Calculations on bis(cyclopentadienyl)cobalt adsorbed on a full inhibitor layer of bis(dimethylamino)dimethylsilane (bound by SiMe2(NMe2)2 + H* → SiC4H12N* + C2H7N; 0.7 per nm²) on methylated amorphous SiO2 with 2.8 × 10¹⁴ Si-CH3/cm² and 1.4 × 10¹⁴ OH/cm² (SiOCH model) (1.45 nm² cell) with rev-vdW-DF2//r2SCAN+rVV10 (remark: not checked against measurements; one patch of a glass that a learned potential made; the slab may have a lower form) yield a molecular adsorption energy (negative if bound) of -0.57 eV.
With a collision-limit estimate on PBE0-D3(BJ), we obtain for the gas-phase reaction [MgBr2]2 → 2 MgBr2 (remark: not checked against measurements) a log10 of an upper bound on the high-pressure rate constant in s⁻¹ (200 °C) of -0.9, a log10 of an upper bound on the high-pressure rate constant in s⁻¹ (300 °C) of 2.2 and a log10 of an upper bound on the high-pressure rate constant in s⁻¹ (400 °C) of 4.4.